With DFT-r2SCAN, we obtain for LiRu₇N (space group Imm2) a net magnetic moment of 0.0 μB per atom. Calculations on Cu₄Ge₁₁Te₁₃ (space group Cm) with DFT-r2SCAN yield a calculated band gap of 0.7 eV. Calculations on CaAu₂O₄ (space group I4₁/a) with DFT-r2SCAN yield a calculated band gap of 2.0 eV. With Boltzmann equation in PET-MAD, on a structure that the potential relaxed and DFT didn't, we obtain for LiGaGe2N4 (space group I-42m) (temperature: 300) a share of the lattice thermal conductivity that is tunnelling between modes at 300 K by the Boltzmann equation in a learned potential of 0.42 %, a share of the heat-carrying phonons' scattering that is by four-phonon collisions at 300 K by the Boltzmann equation in a learned potential of 1.7 %, a free path beyond which half of the heat is carried at 300 K by the Boltzmann equation in a learned potential of 198.2 nm, a lattice thermal conductivity along a at 300 K by the Boltzmann equation in a learned potential of 74.52 W/(m K), a lattice thermal conductivity along b at 300 K by the Boltzmann equation in a learned potential of 74.52 W/(m K) and a lattice thermal conductivity along c at 300 K by the Boltzmann equation in a learned potential of 69.48 W/(m K). With r2SCAN+U+rVV10, we obtain for CuMg₄O₅ (space group I4/m) a density of 4.31 g/cm³. Calculations on MgBe₄Se₅ (space group I4̄) with DFT-r2SCAN yield a volume of 19 Å³ per atom. With a thermal average over PBEsol's bands (fitted to HSE06's, with spin-orbit coupling), we obtain for ordered W₀.₅Mo₀.₅S₂ (space group Pmma) (carriers: electrons) an electrons' conductivity mass on HSE06's bands of 0.672 mₑ. Calculations on PbWO4-III (space group P21/c) with DFT-r2SCAN yield a bulk modulus of 48 GPa. Measurements on PbWO4 (scheelite type, I41/a) find a bulk modulus of 64 GPa (high-pressure unit-cell compression).